Simulation summary

crystal; symmetry; case; method; result
CrIr7; Fm-3m; -1.5% biaxial strain in the (111) plane; r²SCAN; total magnetic moment per atom 0.25 μ_B/atom
AgAlGeS4; I-4; -; r²SCAN; "polycrystalline transverse sound velocity 2.308 km/s; Debye temperature from elastic wave velocities 271.4 K"
Ir3AgNi; Cm, no. 8; -; OFR2; mean density of states in a window of roughly ±0.2 eV centred on E_F 1.241 states/eV per atom
SnMg4S2Se3; R-3m, no. 166; -; GGA-PBEsol; effective mass of electrons 0.31 m_e
Al2PtRu; Cmcm, no. 63; -; RPA@r²SCAN; energy difference ΔE with respect to the P4/mmm arrangement having 67% dissimilar-atom pairs 43.82 meV per atom
CoPd5; P-62m; spins up-up-down; LDA; "mean density of states in a window of roughly ±0.4 eV centred on E_F 1.554 states/eV per atom; electron spin polarization in an energy window around E_F -14.75 %; maximum local spin moment 2.204 μB; energy referenced to the solution from a parallel initial spin alignment 79.53 meV per Co atom"
SnNa2SeTe; P2_1/m, no. 11; -; GGA-PBEsol; heat of formation -0.69 eV atom⁻¹
Al2PtFe; P4/mmm, no. 123; -; LDA; "elastic stiffness constant C13 156.2 GPa; elastic stiffness constant C33 350.9 GPa; elastic stiffness constant C44 123.3 GPa; VRH Poisson's ratio 0.301; polycrystalline P-wave velocity 5.822 km/s; polycrystalline transverse sound velocity 3.105 km/s"
Al5Ag3; Cm, no. 8; -; r²SCAN+D3(BJ)-ATM+SOC; mean density of states in a window of roughly ±0.2 eV centred on E_F 0.239 states/eV per atom
ordered Mg0.5Hg0.5SnSe2; P2/m, no. 10; -; PET-OMat-S (machine-learned potential); heat of formation -0.51 eV atom⁻¹
Zn2Rh3; R-3m, no. 166; -; r²SCAN; average volume per atom 13.8 Å³ per atom
Fe2P2O7; P2_1/c, no. 14; -; HSE; calculated band gap E_g 3.91 eV
ZrPt8; I4/mmm, no. 139; -; GGA-PBEsol; average volume per atom 15.4 Å³ per atom
Co3Cu; Pmmn; -; r²SCAN; total magnetic moment per atom 1.37 μ_B/atom
Mn2HfSr3O9; P-3m1, no. 164; -; LDA+U; total magnetic moment per atom 0.00 μ_B/atom
MoLi2NaO4; I-42m, no. 121; -; r²SCAN; "mass density 3.554 g/cm³; mean NN distance 1.941 Å; lattice parameter a 5.229 Å; c 6.726 Å; ⟨d_NN⟩ (Mo site, 4-fold coordination) 1.841 Å"